rev-vdW-DF2 run on (100) ordered In0.4Al0.6Sb surface (Imm2, no. 44), 8.9 Å thin film (remark: doubtful: it includes the strain energy of another functional's geometry) finished: surface energy = 0.59 J/m²
GGA-PBEsol run on (010) B5P2AsSb2 surface (Imm2, no. 44), 6.8 Å thin film finished: surface energy = 1.50 J/m²
PET-MAD-S 1.6 (machine-learned potential) run on strontium palladium arsenide (Sr3Pd2As3) (Cmcm, no. 63), (110)-oriented surface, 8.1 Å thin film finished: surface energy = 0.96 J/m²
vdW-DF-C09 run on TiTa2 (I4/mmm), (110) surface, 11.6 Å film finished: surface energy = 2.66 J/m²
HSE run on (100) ordered Hf0.8Ti0.2C surface (I4/m, no. 87), 7.2 Å thin film (remark: doubtful: it includes the strain energy of another functional's geometry) finished: surface energy = 2.53 J/m²
HSE run on (11-20) Ti2V2CN3 surface (R-3m, no. 166), 5.9 Å thin film (remark: doubtful: it includes the strain energy of another functional's geometry) finished: surface energy = 2.53 J/m²
HSE run on (100) famatinite-type In0.25Ga0.75N surface, 6.9 Å thin film finished: surface energy = 2.55 J/m²
r²SCAN run on Rh2In2Sn intermetallic (P-3m1, no. 164), (10-10)-oriented surface, 7.7 Å thin film finished: surface energy = 1.36 J/m²
r²SCAN run on Rh3Cu intermetallic (R-3m, no. 166), (10-10)-oriented surface, 7.7 Å thin film finished: surface energy = 2.42 J/m²
r2SCAN+rVV10 run on SrO2 (strontium dioxide) (C2/c, no. 15), (010)-oriented surface, 5.7 Å thin film finished: surface energy = 1.40 J/m²
DFT-LDA run on calcium lead telluride (Ca4PbTe5) (I4/mmm, no. 139), (001)-oriented surface, 15.8 Å thin film (remark: doubtful: it includes the strain energy of another functional's geometry) finished: surface energy = 0.46 J/m²
r2SCAN+rVV10 run on In4GaPAs4 (Cm), (010) surface, 6.3 Å film finished: surface energy = 0.77 J/m²
vdW-DF-cx run on V5W4Cr intermetallic (P4/mmm, no. 123), (110)-oriented surface, 8.5 Å thin film (remark: doubtful: it includes the strain energy of another functional's geometry) finished: surface energy = 3.42 J/m²
MACE-MPA-0 (machine-learned potential) run on TaRh4Al5 (P4/mmm), (110) surface, 6.2 Å film finished: surface energy = 1.89 J/m²
GGA-PBEsol run on calcium silver copper silicide (CaAgCuSi2) (I-4m2, no. 119), (100)-oriented surface, 8.2 Å thin film finished: surface energy = 1.23 J/m²
MACE-MPA-0 (machine-learned potential) run on Mn2Co (I41/amd), (001) surface, 15.6 Å film (remark: not the ground state) finished: surface energy = 2.34 J/m²